DFT results

- HfO2 (hafnium dioxide) (Pca21, orthorhombic), (Si_Hf–Mg_Hf) defect complex: hybrid DFT (HSE06) (remark: some electrons of Mg_Hf–Si_Hf(-4) may be the host's own; Mg_Hf–Si_Hf(-4) may not be converged) E_bind for Fermi level at the conduction band minimum (energy released on pairing) -0.26 eV